DFT results

Task: estimate the r²SCAN result for tetragonal HfZr2Sn (P4/mmm).
Answer: EFG tensor eigenvalue V_zz for Hf -22.8 ×10²¹ V/m², EFG asymmetry parameter η at the Hf site 0.00, Hf quadrupolar coupling constant C_Q (absolute value) 1854 MHz, max. NQR freq. (Hf) 397 MHz, EFG tensor eigenvalue V_zz for Zr -6.94 ×10²¹ V/m² and EFG asymmetry parameter η at the Zr site 0.26

Q: What does r²SCAN give for cubic Y12Co6Sn (Im-3)?
A: The EFG tensor eigenvalue V_zz for Sn is 0.00 ×10²¹ V/m².

Q: What does r²SCAN+rVV10 give for triclinic C13H15NO2 (P-1)?
A: The EFG tensor eigenvalue V_zz for N is -9.96 ×10²¹ V/m², the EFG asymmetry parameter η at the N site is 0.86, the N quadrupolar coupling constant C_Q (absolute value) is 4.92 MHz and the max. NQR freq. (N) is 4.76 MHz.

Q: What does r²SCAN give for monoclinic MgPd6Sb2 (C2/m)?
A: The EFG tensor eigenvalue V_zz for Mg is 1.52 ×10²¹ V/m², the EFG asymmetry parameter η at the Mg site is 0.52, the Mg quadrupolar coupling constant C_Q (absolute value) is 7.32 MHz, the max. NQR freq. (Mg) is 2.10 MHz, the EFG tensor eigenvalue V_zz for Sb is -4.68 ×10²¹ V/m² and the EFG asymmetry parameter η at the Sb site is 0.59.

Q: What does r²SCAN give for trigonal VGeSi (P3212)?
A: The EFG tensor eigenvalue V_zz for V is -1.84 ×10²¹ V/m², the EFG asymmetry parameter η at the V site is 0.32, the V quadrupolar coupling constant C_Q (absolute value) is 2.31 MHz, the max. NQR freq. (V) is 0.490 MHz, the EFG tensor eigenvalue V_zz for Ge is -5.71 ×10²¹ V/m² and the EFG asymmetry parameter η at the Ge site is 0.32.

Task: estimate the r²SCAN result for rhombohedral Sc2Cr2Co15 (R-3m).
Answer: EFG tensor eigenvalue V_zz for Sc 2.76 ×10²¹ V/m², EFG asymmetry parameter η at the Sc site 0.00, Sc quadrupolar coupling constant C_Q (absolute value) 14.7 MHz, max. NQR freq. (Sc) 3.15 MHz, EFG tensor eigenvalue V_zz for Cr 4.69 ×10²¹ V/m² and EFG asymmetry parameter η at the Cr site 0.00

Task: estimate the r²SCAN result for tetragonal Tc3P (I-42m).
Answer: EFG tensor eigenvalue V_zz for P 3.61 ×10²¹ V/m² and EFG asymmetry parameter η at the P site 0.91

Task: estimate the r²SCAN+U result for orthorhombic FrCoO2 (Cmcm).
Answer: EFG tensor eigenvalue V_zz for Fr 17.2 ×10²¹ V/m², EFG asymmetry parameter η at the Fr site 0.22, EFG tensor eigenvalue V_zz for Co 17.4 ×10²¹ V/m², EFG asymmetry parameter η at the Co site 0.15, Co quadrupolar coupling constant C_Q (absolute value) 176 MHz and max. NQR freq. (Co) 37.7 MHz